First-principles data

Compound & System & Method & Remark & s contribution to the local spin moment in the PAW sphere [electrons] & l = 1 projected spin population in the atom's PAW augmentation sphere [electrons] & d contribution to the atomic spin moment inside the PAW sphere [electrons] \\
\hline
InGaZnO4 in a low-density amorphous state at 4.75 g/cm³ & Zn atom (neighbours O at 1.90, 1.99, 2.01 and 2.02 Å; nearest metal In at 2.97 Å; 4.32 Å from the defect) at an O vacancy (charge +1; the missing O was bonded to 1 In and 2 Zn; nearest metals In at 1.9 Å, Zn at 2.4 Å, Zn at 2.7 Å, Ga at 3.2 Å and Ga at 3.4 Å) & HSE06 on r²SCAN geometries & a learned potential made the glass; this form is never the stable one in HSE06 & 0.005 & 0.002 & 0.001 \\
amorphous Ga-Zn mixed oxide with a molar Ga-to-Zn ratio of 1:1 & Ga atom (neighbours O at 1.80, 1.84 and 1.86 Å; nearest metal Zn at 2.84 Å; 2.02 Å from the defect) with the most spin in its sphere at an O vacancy (charge +1; the missing O was bonded to 2 Ga and 2 Zn; nearest metals Zn at 1.9 Å, Ga at 2.0 Å, Ga at 2.5 Å, Zn at 2.6 Å and Zn at 3.1 Å) & DFT (r2SCAN) & a learned potential made the glass; this form is never the stable one in HSE06 & 0.043 & 0.069 & 0.016 \\
amorphous Ga2O3 & Ga atom (neighbours O at 1.82, 1.89 and 1.92 Å; nearest metal Ga at 3.10 Å; 1.92 Å from the defect) with the most spin in its sphere at an O vacancy (charge +1; the missing O was bonded to 3 Ga; nearest metals Ga at 1.9 Å, Ga at 2.0 Å, Ga at 2.2 Å, Ga at 3.1 Å and Ga at 3.3 Å) & DFT (r2SCAN) & a learned potential made the glass; this form is never the stable one in HSE06 & 0.137 & 0.112 & 0.006 \\